First-principles data

According to DFT-LDA, hafnium replacing scandium (Hf_Sc) in NiAs-type ScTe (site fraction 1/24) (remark: doubtful: it includes the strain energy of another functional's geometry) has a substitutional energy of 1.5 eV.
At the MACE-MPA-0 (machine-learned potential) level, AsMn8P2Sb5 in Cm (remark: doubtful) shows a formation energy from the elements of -0.1 eV atom⁻¹.
At the MACE-MPA-0 (machine-learned potential) level, the (001) surface of ZrNi4P2 in P42/mnm (5.3 Å film) shows a surface energy γ of 2.0 J/m2.
According to DFT (PBEsol), Cl substituting for F in Rb2ZrF6 in P-3m1 (1 in 18) has a substitutional energy of 2.3 eV.
At the PET-MAD-S 1.6+D3(BJ) (machine-learned potential) level, ordered ZnSe0.5Te0.5 in I-42d shows a C44 of 36.78 GPa, a Poisson's ratio (Voigt–Reuss–Hill average) of 0.290, a longitudinal sound velocity vl (polycrystalline) of 4.036 km/s, a transverse acoustic velocity vT in polycrystalline form of 2.195 km/s and a Debye temperature from elastic constants of 249.3 K.
According to MACE-MPA-0 (machine-learned potential), the (010) surface plane of GeNbPt in P2_1/m (7.8 Å thick layer) has a surface energy γ of 1.7 J/m2.
At the DFT (PBEsol) level, Se substituting for As in In6P5As in Pm (1 in 4) shows a calculated maximum gap around the Fermi energy of 0.356 eV and a calculated energy gap between occupied and unoccupied states of 0.000 eV.
At the DFT (r2SCAN) level, Ti3TaNb2Ge4 in Amm2 shows a density of states within about 0.4 eV of the Fermi energy of 0.398 states/eV per atom and a ΔE_mix vs. Amm2 Ti3Ta3Ge4 and Amm2 Ti3Nb3Ge4 of 7.042 meV/atom.
According to DFT (PBEsol), Ag2As5BiSi4 in P1 has a volume per atom of 23 Å³/atom.
At the hybrid DFT (HSE06) level, a neutral tellurium monovacancy (V_Te) (site 3 of 4) in Cd2HgSeTe2 in P3m1 (36 atoms/cell) shows a calculated maximum gap around the Fermi energy of 0.939 eV and a calculated energy gap between occupied and unoccupied states of 0.939 eV.
According to DFT (r2SCAN), the (10-10) surface plane of MgPb3S2Se2 in R-3m (3.6 Å thick layer) has a surface energy γ of 0.4 J/m2.
At the DFT (r2SCAN) level, C2Fe7In in Fm-3m shows a bulk modulus B of 168 GPa.